First-principles data

According to LDA, tetragonal nickel dioxide (No. 136) (remark: doubtful: it includes the strain energy of another functional's geometry) has a relative energy vs. the P-3m1 polymorph of 64.95 meV per atom.